At the PBEsol level, the (1 1 0) face of Ru-Co-Cu-Al compound Ru2CoCuAl2 (P4/mmm, tetragonal) (8.2 Å film) shows a surface energy σ of 2.28 J m⁻².